Simulation summary

Task: estimate the transition-state theory on RPBE with r2SCAN+rVV10's prefactor result for one Cu adatom on Cu(111) with substitutional Ga at x = 0.25 in the first atomic layer (remark: not checked against measurements; the added element's arrangement is assumed).
Answer: single-path hopping rate in the most favourable direction at 25 °C 5.8e+09 s⁻¹, single-path hopping rate in the most favourable direction at 100 °C 1.8e+10 s⁻¹ and single-path hopping rate in the most favourable direction at 250 °C 6.8e+10 s⁻¹

Task: estimate the transition-state theory on PBEsol with r2SCAN+rVV10's prefactor result for an isolated H atom on a single MoS₂ layer (remark: the same calculation in r2SCAN+rVV10 missed its lab check on barriers).
Answer: single-path hopping rate in the most favourable direction at 25 °C 7.3e+10 s⁻¹, single-path hopping rate in the most favourable direction at 100 °C 2.1e+11 s⁻¹, single-path hopping rate in the most favourable direction at 250 °C 7.7e+11 s⁻¹ and single-path hopping rate in the most favourable direction at 400 °C 1.6e+12 s⁻¹

Q: What does transition-state theory on r2SCAN+rVV10 give for an isolated Cu adatom on 2 ML of pseudomorphic Nb on Mo(110) (remark: not checked against measurements; the added element's arrangement is assumed)?
A: The single-path hopping rate in the most favourable direction at 25 °C is 9.1e+07 s⁻¹, the single-path hopping rate in the most favourable direction at 100 °C is 6.1e+08 s⁻¹, the single-path hopping rate in the most favourable direction at 250 °C is 5.3e+09 s⁻¹ and the single-path hopping rate in the most favourable direction at 400 °C is 1.8e+10 s⁻¹.

Task: estimate the transition-state theory on r2SCAN+rVV10 with PBEsol's prefactor result for an isolated Mo adatom on strained Rh(111) (in-plane εxx = εyy = −3%) (remark: not checked against measurements; the slab's magnetism may be an artefact).
Answer: single-path hopping rate in the most favourable direction at 25 °C 4e+06 s⁻¹, single-path hopping rate in the most favourable direction at 100 °C 6.3e+07 s⁻¹, single-path hopping rate in the most favourable direction at 250 °C 1.4e+09 s⁻¹ and single-path hopping rate in the most favourable direction at 400 °C 8.2e+09 s⁻¹

Task: estimate the transition-state theory on RPBE with r2SCAN+rVV10's prefactor result for an individual Cu atom on the (110) surface of W (remark: the same calculation in r2SCAN+rVV10 missed its lab check on barriers).
Answer: single-path hopping rate in the most favourable direction at 25 °C 3.5e+07 s⁻¹, single-path hopping rate in the most favourable direction at 100 °C 2.6e+08 s⁻¹, single-path hopping rate in the most favourable direction at 250 °C 2.6e+09 s⁻¹ and single-path hopping rate in the most favourable direction at 400 °C 9.4e+09 s⁻¹

Q: What does transition-state theory on rev-vdW-DF2 with r2SCAN+rVV10's prefactor give for one Ag adatom on Si(111):H (one H on each surface Si) (remark: the same calculation in r2SCAN+rVV10 missed its lab check on barriers)?
A: The single-path hopping rate in the most favourable direction at 25 °C is 1e+11 s⁻¹.

Task: estimate the transition-state theory on RPBE with r2SCAN+rVV10's prefactor result for an individual Co atom on the (111) surface of Pt (remark: the same calculation in r2SCAN+rVV10 missed its lab check on barriers).
Answer: single-path hopping rate in the most favourable direction at 25 °C 6.5e+08 s⁻¹, single-path hopping rate in the most favourable direction at 100 °C 2.8e+09 s⁻¹, single-path hopping rate in the most favourable direction at 250 °C 1.5e+10 s⁻¹ and single-path hopping rate in the most favourable direction at 400 °C 3.7e+10 s⁻¹

Task: estimate the transition-state theory on PBEsol with r2SCAN+rVV10's prefactor result for one Al adatom on Al(111) with substitutional Zn at x = 0.25 in the first atomic layer (remark: not checked against measurements; the added element's arrangement is assumed; only a scale, as the barrier is under 3 kT).
Answer: single-path hopping rate in the most favourable direction at 400 °C 2.9e+11 s⁻¹

Q: What does transition-state theory on PBEsol with r2SCAN+rVV10's prefactor give for a single O adatom on Ir(111) (remark: the same calculation in r2SCAN+rVV10 missed its lab check on barriers)?
A: The single-path hopping rate in the most favourable direction at 25 °C is 7700 s⁻¹, the single-path hopping rate in the most favourable direction at 100 °C is 520000 s⁻¹, the single-path hopping rate in the most favourable direction at 250 °C is 6.3e+07 s⁻¹ and the single-path hopping rate in the most favourable direction at 400 °C is 9e+08 s⁻¹.

Q: What does transition-state theory on r2SCAN+rVV10 give for a single tungsten adatom on a bare TiN(100) surface (remark: this method missed its lab check on barriers; the program warned about an electronic state)?
A: The single-path hopping rate in the most favourable direction at 25 °C is 140 s⁻¹, the single-path hopping rate in the most favourable direction at 100 °C is 14000 s⁻¹, the single-path hopping rate in the most favourable direction at 250 °C is 2.6e+06 s⁻¹ and the single-path hopping rate in the most favourable direction at 400 °C is 4.8e+07 s⁻¹.

Q: What does transition-state theory on r2SCAN+rVV10 give for a single Ag adatom on Ta(110) (remark: this method missed its lab check on barriers)?
A: The single-path hopping rate in the most favourable direction at 25 °C is 1.7e+07 s⁻¹, the single-path hopping rate in the most favourable direction at 100 °C is 1.5e+08 s⁻¹, the single-path hopping rate in the most favourable direction at 250 °C is 1.9e+09 s⁻¹ and the single-path hopping rate in the most favourable direction at 400 °C is 7.6e+09 s⁻¹.

Task: estimate the transition-state theory on PBEsol result for an individual Ag atom on the (0001) surface of Ti (remark: the same calculation in r2SCAN+rVV10 missed its lab check on barriers; the program warned about an electronic state; only a scale, as the barrier is under 3 kT).
Answer: single-path hopping rate in the most favourable direction at 25 °C 3e+11 s⁻¹, single-path hopping rate in the most favourable direction at 100 °C 4.2e+11 s⁻¹, single-path hopping rate in the most favourable direction at 250 °C 6.2e+11 s⁻¹ and single-path hopping rate in the most favourable direction at 400 °C 7.7e+11 s⁻¹

Task: estimate the transition-state theory on r2SCAN+rVV10 with PBEsol's prefactor result for one Ru adatom on Ru(0001) with substitutional Ag at x = 0.25 in the first atomic layer (remark: not checked against measurements; the slab's magnetism may be an artefact; the added element's arrangement is assumed).
Answer: single-path hopping rate in the most favourable direction at 25 °C 3.6e-16 s⁻¹, single-path hopping rate in the most favourable direction at 100 °C 1.7e-10 s⁻¹, single-path hopping rate in the most favourable direction at 250 °C 0.00047 s⁻¹ and single-path hopping rate in the most favourable direction at 400 °C 1.8 s⁻¹

Q: What does transition-state theory on r2SCAN+rVV10 with RPBE's prefactor give for an individual Mo atom on the (110) surface of Fe (remark: this method missed its lab check on barriers; functionals disagree on its spin)?
A: The single-path hopping rate in the most favourable direction at 25 °C is 8.6e+07 s⁻¹, the single-path hopping rate in the most favourable direction at 100 °C is 5.5e+08 s⁻¹, the single-path hopping rate in the most favourable direction at 250 °C is 4.6e+09 s⁻¹ and the single-path hopping rate in the most favourable direction at 400 °C is 1.5e+10 s⁻¹.

Q: What does transition-state theory on HSE06//r2SCAN+rVV10 with r2SCAN+rVV10's prefactor give for an isolated Mo atom on a single MoSe₂ layer (remark: the same calculation in r2SCAN+rVV10 missed its lab check on barriers; functionals disagree on its spin)?
A: The single-path hopping rate in the most favourable direction at 25 °C is 5.6e+10 s⁻¹.

Q: What does transition-state theory on RPBE with rev-vdW-DF2's prefactor give for a single adsorbed palladium atom on bare (0001)-oriented theta-TaN terminated by its tantalum plane (remark: the same calculation in r2SCAN+rVV10 missed its lab check on barriers)?
A: The single-path hopping rate in the most favourable direction at 25 °C is 3.4e+06 s⁻¹, the single-path hopping rate in the most favourable direction at 100 °C is 5.1e+07 s⁻¹, the single-path hopping rate in the most favourable direction at 250 °C is 1.1e+09 s⁻¹ and the single-path hopping rate in the most favourable direction at 400 °C is 6.2e+09 s⁻¹.

Task: estimate the transition-state theory on r2SCAN+rVV10 with RPBE's prefactor result for an individual Cr atom on the (0001) surface of Co (remark: this method missed its lab check on barriers; the saddle is unconfirmed; functionals disagree on its spin; only a scale, as the barrier is under 3 kT).
Answer: single-path hopping rate in the most favourable direction at 25 °C 1.4e+11 s⁻¹, single-path hopping rate in the most favourable direction at 100 °C 2.4e+11 s⁻¹, single-path hopping rate in the most favourable direction at 250 °C 4.3e+11 s⁻¹ and single-path hopping rate in the most favourable direction at 400 °C 6e+11 s⁻¹

Q: What does transition-state theory on RPBE with r2SCAN+rVV10's prefactor give for one F atom adsorbed on bare NiSi(010) (Pnma, b < a and b < c) (remark: the same calculation in r2SCAN+rVV10 missed its lab check on barriers; probably depends on the cell's size; the thin slab distorts; the surface is metastable, as it has a lower form)?
A: The single-path hopping rate in the most favourable direction at 25 °C is 3.2e-05 s⁻¹, the single-path hopping rate in the most favourable direction at 100 °C is 0.093 s⁻¹, the single-path hopping rate in the most favourable direction at 250 °C is 830 s⁻¹ and the single-path hopping rate in the most favourable direction at 400 °C is 130000 s⁻¹.

Task: estimate the transition-state theory on rev-vdW-DF2 with r2SCAN+rVV10's prefactor result for a single Ir adatom on bare CoSi2(111), ending in a Si-Co-Si trilayer (remark: the same calculation in r2SCAN+rVV10 missed its lab check on barriers).
Answer: single-path hopping rate in the most favourable direction at 25 °C 7e-25 s⁻¹, single-path hopping rate in the most favourable direction at 100 °C 1.8e-17 s⁻¹, single-path hopping rate in the most favourable direction at 250 °C 5e-09 s⁻¹ and single-path hopping rate in the most favourable direction at 400 °C 0.00024 s⁻¹

Task: estimate the transition-state theory on rev-vdW-DF2 with r2SCAN+rVV10's prefactor result for a single Mg adatom on bare MgO(100) (remark: the same calculation in r2SCAN+rVV10 missed its lab check on barriers).
Answer: single-path hopping rate in the most favourable direction at 25 °C 4.2e+10 s⁻¹, single-path hopping rate in the most favourable direction at 100 °C 1.5e+11 s⁻¹ and single-path hopping rate in the most favourable direction at 250 °C 6.5e+11 s⁻¹

Q: What does transition-state theory on r2SCAN+rVV10 give for a single O adatom on bare β-Si3N4(0001) (remark: this method missed its lab check on barriers; the surface is metastable, as it has a lower form)?
A: The single-path hopping rate in the most favourable direction at 25 °C is 1.8e-11 s⁻¹, the single-path hopping rate in the most favourable direction at 100 °C is 1e-06 s⁻¹, the single-path hopping rate in the most favourable direction at 250 °C is 0.28 s⁻¹ and the single-path hopping rate in the most favourable direction at 400 °C is 290 s⁻¹.